Compound & Space group & Case & Functional & Mean distance from As to its nearest neighbour [Å] & Mean distance from P to its nearest neighbour [Å] \\
\hline
Li$_2$Se$_2$AsPS$_2$ & Pm, No. 6 & 2 + 2 superlattice & GGA-PBEsol & 2.199 & 2.071 \\